Mg3Pd4Hg2 in P-3m1 by DFT (r2SCAN) -> cell parameter a 4.553 Å, unit-cell parameter c 8.467 Å, density 9.829 g/cm^3, ⟨d_NN⟩ 2.727 Å